## trigonal Ti$_{7}$Si$_{3}$N$_{9}$ (space group P3m1)
r2SCAN results
mass per unit volume: 4.58 g/cm^3
E$_{compound}$ − E$_{competing}$ phases: 91 meV/atom
crystal binding energy relative to isolated atoms: 6.31 eV/atom
Fermi-level density of states: 0.33 per eV per atom

## Bi2Se3 (space group P-3c1)
vdW-DF3-opt2 results
mass per unit volume: 7.19 g/cm^3
E$_{compound}$ − E$_{competing}$ phases: 17 meV/atom
experimental value: Bi2Se3 (R-3m): density = 7.51 g/cm³ (298 K)

## orthorhombic InGaAs$_{2}$ (space group Pmc2$_{1}$)
r2SCAN results
mean atomic volume: 25.5 Å³/atom

## ZrSi (space group I41/amd)
r2SCAN results
modulus of elasticity in shear: 96 GPa
Young's modulus E: 238 GPa